Calculated properties

| crystal | system | method | remark | Bader charge on Al in the ground state [e] | Q_Bader of Al (final state, incl. core-hole charge) [e] |
|---|---|---|---|---|---|
| pristine surface of amorphous Al₂O₃ | surface Al atom (bonded to 3 O, and to O of the adsorbate; 0.6 Å below the adsorbate-free surface's top heavy atom) beside reacted H2O (split into OH (on Al) and H (on O)), areal coverage of 0.90 per square nanometer | r2SCAN on r2SCAN+rVV10 geometries | one small patch, and a learned potential made the glass; other products may be lower | 2.48 | 2.97 |